DFT results

According to r²SCAN, ZrNbN2 [R-3m, No. 166] has a magnetic moment of 0.00 μ_B/atom.

According to r²SCAN, Li2ZnGa [F-43m, No. 216] has a magnetic moment of 0.00 μ_B/atom.

According to r²SCAN+rVV10, huntite-type YGa3(BO3)4 has a magnetic moment of 0.00 μ_B/atom.

At the r²SCAN level, Be2Zn7As6 [P21, No. 4] shows a magnetic moment of 0.00 μ_B/atom.

According to HSE06+D3, ZrTaN3 [R-3] has a magnetic moment of 0.00 μ_B/atom.

At the r²SCAN level, YTe2 [C2/m, No. 12] shows a magnetic moment of 0.00 μ_B/atom.

At the r²SCAN+U level, CaV2O5 [Pmmn] shows a magnetic moment of 0.00 μ_B/atom.

At the r²SCAN level, Ti4Ta3C4N3 [R-3m] shows a magnetic moment of 0.00 μ_B/atom.

At the r²SCAN+rVV10 level, La3Te4 [I-43d, No. 220] shows a magnetic moment of 0.00 μ_B/atom.

At the HSE06+D3 level, ZnGa2SnAs4 [I-42m, No. 121] shows a magnetic moment of 0.00 μ_B/atom.

According to optB86b-vdW, Ba17O16 [I4/m, No. 87] has a magnetic moment of 0.00 μ_B/atom.

According to r²SCAN, pyrite CuS2 has a magnetic moment of 0.00 μ_B/atom.

According to r²SCAN, Sc2Ir5InB2 [P4/mbm, No. 127] has a magnetic moment of 0.00 μ_B/atom.

According to r²SCAN, MgAg4 [I4/m] has a magnetic moment of 0.00 μ_B/atom.

At the r²SCAN level, TiVRe2 [Fm-3m] shows a magnetic moment of 0.00 μ_B/atom.

At the r²SCAN level, BiN [P63mc] shows a magnetic moment of 0.00 μ_B/atom.

At the r²SCAN level, Ta3SbS6 [P6322, No. 182] shows a magnetic moment of 0.00 μ_B/atom.

At the r²SCAN level, Al2TiO5 [C2/m, No. 12] shows a magnetic moment of 0.00 μ_B/atom.

According to HSE06, AgIr3S6 [C2/m, No. 12] has a magnetic moment of 0.00 μ_B/atom.

At the r²SCAN level, La2MgBi [Fm-3m, No. 225] (remark: the magnetic order is undecided) shows a magnetic moment of 0.00 μ_B/atom.

According to r²SCAN+U, Ni6CrO8 [Fm-3m, No. 225] (remark: the magnetic order is undecided) has a magnetic moment of 0.13 μ_B/atom.

At the r²SCAN+rVV10 level, HgGeS [P21/m, No. 11] shows a magnetic moment of 0.00 μ_B/atom.

At the r²SCAN level, LaCuZn12 [Fm-3c, No. 226] shows a magnetic moment of 0.00 μ_B/atom.

According to r²SCAN+rVV10, CdSnN2 [R-3m] has a magnetic moment of 0.00 μ_B/atom.